MFM capacitor at V = 0 (film: Pca21 HfO₂ (001), both electrodes: Mo (110)), 8 cation planes thick, bcc Mo strained to fit the film, abrupt single-domain model, polarization counted from cubic fluorite, with 1 O removed for each outermost cation at its top interface, polarized away from the top interface
functional: r2SCAN+rVV10
remark: not checked against measurements
out-of-plane polarization in the film's middle as a share of the bulk's: 110 %

CH₂OH/Mo(110) with 2.3 acac nm⁻² preadsorbed, 1.75 nm² cell, acac: acetylacetonate
functional: rev-vdW-DF2
remark: this method missed its lab check on clean surfaces; the layer has a lower arrangement that the search missed; the clean surface's cell may differ in width
change in adsorption energy from the clean surface (positive if weaker): 0.38 eV

(111) face of bare aluminum, ordered monolayer of the alkyne C6H10 (R-C≡CH → RCC* + ½ H2, R = butyl)
functional: rev-vdW-DF2
remark: this kind of calculation missed its lab check
packing density with the lowest energy per molecule (out of 3.63, 4.15 and 4.84): 3.63 molecules/nm²

bare RuAl(110), C atom (bonded to H, 2 C and Co, and to Ru of the surface) of intact adsorbed CoCp2, coverage 1.00 per nm²
functional: RPBE ΔSCF on r2SCAN+rVV10 geometries
remark: its lab check passed, but had no case like this; partly dissociated, with a bond stretched by over 18%; may be in another magnetic state; at best metastable, as a reacted form is lower
core-level C 1s binding energy (from the Fermi level, calibrated to one measured line): 284.20 eV

single S atom interacting with a perfect free-standing monolayer of 1H-WSe₂
functional: HSE06-D3(BJ) on r2SCAN+rVV10 geometries
remark: r2SCAN+rVV10 missed the one such barrier measured; bonds of the sheet break open; the guest pulls one of the sheet's atoms from its place; partly strain, at r2SCAN+rVV10's lattice constant
energy relative to the free atom (at the transition state for passing through): 2.50 eV

the Σ51 (551)[1-10] symmetric tilt grain boundary in fcc Cu, pulled along its normal at 0 K with the lateral lattice held, 48-site bicrystal 2.5 Å across at its narrowest with boundaries 12 Å apart, 450 eV cutoff, strain counted from the clean bicrystal's length
functional: DFT-r2SCAN
distance between the Cu-Cu neighbours that the load stretches most (at 0% strain): 2.49 Å
radius of the largest void, to the nearest nucleus (at 0% strain): 2.0 Å

the reaction Cu(cod)* → Cu(cyclo[CH2CH2CHCHCH2CHCHCH])* + H* on Al/Cu-terminated η2-CuAl(001) (axes b < c < a), cod: 1,5-cyclooctadiene
functional: r2SCAN+rVV10//rev-vdW-DF2
remark: the same calculation in rev-vdW-DF2 missed its lab check; the barrier may be too low, as DFT didn't follow the whole path
activation barrier from the adsorbed reactant: 1.27 eV

SiO2 on Si(110), O atom (bonded to 1 B at 1.35 Å and 1 Si at 1.60 Å with an angle of 151°; bonded to the added B; 4.2 Å into the amorphous SiO2 from the interface) at a Si dangling bond (backed by three O) with B in place of the Si (charge 0; 4.1 Å into the amorphous SiO2 from the interface) in a stack
functional: r2SCAN ΔSCF on HSE06 geometries
remark: atoms' shifts narrowly missed their lab check; one small model of the interface
core-level O 1s binding-energy shift (relative to the mean line inside the amorphous SiO2 without the defect): 0.02 eV

α-germanium monoselenide (space group Pnma, orthorhombic), Mnᵢ defect
functional: r2SCAN+rVV10 with HSE06 band edges
remark: a lower state may be missing; less sure for a partly filled d or f shell
transition level above valence band (+2/0): 0.72 eV
transition level below conduction band (+2/0): 0.64 eV

a free-standing (101) film of 6 cation layers cut from tetragonal (P42/nmc) ZrO2, indexed on a 3.6 × 3.6 × 5.2 Å cell, with 2 H2O taken up on each face, doped with 2 Y for Zr and 1 O vacancy per 45 Å² cell, dopants in the middle layers
functional: LDA on r2SCAN+rVV10 geometries
remark: not checked against measurements
solution energy (taking up bixbyite Y2O3 and giving off monoclinic ZrO2): -0.194 eV per Y

CH₃CH(CH₃)OH* on Si/Ti-terminated Ti₅Si₃(0001)
functional: detailed balance with unit sticking on optB88-vdW//rev-vdW-DF2
remark: the same calculation in rev-vdW-DF2 missed its lab check on binding energies; the program warned about an electronic state
log10 of the desorption rate constant in s⁻¹ (200 °C): 3.8
log10 of the desorption rate constant in s⁻¹ (300 °C): 5.9
log10 of the desorption rate constant in s⁻¹ (400 °C): 7.4

RP Sr₄Zr₃O₁₀, (001)-oriented single-domain P21/c film, misfit strain um = -2%, parent RP axes ordered a ≤ b, 0 K, fixed-strain boundary conditions
functional: DFT-PBEsol
remark: not checked against measurements; the Ruddlesden-Popper cell can't hold tilts that may lower it
mean static permittivity: 29.9
static permittivity normal to the film: 24.5
static permittivity along a: 32.6
static permittivity along b: 32.6
static permittivity along c: 24.5

T-phase (P42/nmc) ZrO₂ (101) film with 6 layers of metal ions and vacuum on both sides, orientation indexed to a 3.6 × 3.6 × 5.2 Å cell, each surface covered with 2 H₂O, 2 substitutional Gd at Zr sites with 1 vacant O site in each 45 Å² lateral cell, dopants in the middle of the slab
functional: PBEsol on r2SCAN+rVV10 geometries
remark: not checked against measurements; sensitive to the arrangement of H
magnitude of the change on doping in the vacuum-level step: 0.33 eV

monoclinic ZrO2 (space group P21/c), Al on Zr's site next to C on O's site, charge 0, spin 1/2, on the O site with 3 Zr at a mean 2.09 Å, about C1 symmetry, nucleus: Zr with 7 O at 2.06 to 2.29 Å and 1 C at 2.78 Å, 2.78 Å from the atom with the most spin
functional: PBEsol on HSE06 geometries
remark: this charge is never the stable one; the isotropic part lacks core polarization
axial ⁹¹Zr hyperfine coupling b (A∥ = a + 2b): -2.87 MHz

bilayer MoSi₂N₄ in the parallel AbBcBbA BcCaCcB configuration, layers pressed together at 2 GPa, registry given from bottom to top, anions as capital letters
functional: HSE06 on r2SCAN+rVV10 geometries
remark: not checked against measurements
valence band maximum relative to the vacuum above (at Γ): -5.631 eV
share of the valence band maximum on layer 1 from the bottom: 94 %
share of the valence band maximum on layer 2 from the bottom: 6 %
conduction band minimum relative to the vacuum above (at K): -3.474 eV
share of the conduction band minimum on layer 1 from the bottom: 0.00 %
share of the conduction band minimum on layer 2 from the bottom: 100 %

a-HfO₂/a-InGaZn₄O₇ stack, O atom (bonded to 3 Hf at 2.02 to 2.38 Å and 1 Zn at 2.04 Å; 1.4 Å from the defect's centre; 3.5 Å into the amorphous HfO2 from the interface) at an O vacancy (charge +2; 3.1 Å into the amorphous HfO2 from the interface) in a stack
functional: PBEsol ΔSCF on HSE06 geometries
remark: atoms' shifts narrowly missed their lab check; one small model of the interface; includes a wider rearrangement of the stack
core-level O 1s binding-energy shift (relative to the mean line inside the amorphous HfO2 without the defect): 0.85 eV
initial-state part of the O 1s shift (relative to the mean line inside the amorphous HfO2 without the defect): 0.89 eV
final-state (screening) part of the O 1s shift (relative to the mean line inside the amorphous HfO2 without the defect): -0.04 eV